1. orthorhombic AsPSr in Pna2₁: r2SCAN (remark: doubtful: two programs disagree under PBEsol) me* 0.79 m₀
2. AlN in Fm-3m, -1% uniaxial strain along [110]: r2SCAN (remark: doubtful) me* 0.40 m₀
3. hexagonal CsPZn in P6̄m2, -0.8% [11̄00] uniaxial strain: PBEsol me* 0.18 m₀
4. tetragonal AlBN₂ in P4̄m2, biaxially strained by -3% in the (110) plane: WC me* 0.40 m₀